DFT results

Q: What does hybrid DFT (HSE06) give for SrVF6 [R-3m] (spins alternating (0001) planes)?
A: The largest on-site spin moment is 0.957 μB.

Q: What does DFT (PBEsol) give for AlLaMn [Imma]?
A: The mean density of states in a window of roughly ±0.2 eV centred on E_F is 0.985 states/eV per atom and the largest on-site spin moment is 3.106 μB.

Q: What does DFT (r2SCAN) give for CH4N2Se [Pmc2_1] (+3.6% shear strain between [100] and [001])?
A: The directional harmonic mean hole mass ⟨1/m_h*⟩⁻¹ is 1.193 m0.

Task: estimate the DFT (PBEsol) result for Cd5HgS5Se [Cm].
Answer: directional harmonic mean hole mass ⟨1/m_h*⟩⁻¹ 0.243 m0